TlTbTe2 (R-3m): calculated and measured properties

Density. Calculations give 7.48 g/cm³ with r²SCAN+rVV10. Experiment gives 7.31 g/cm³ (α-NaFeO2 type, X-ray density).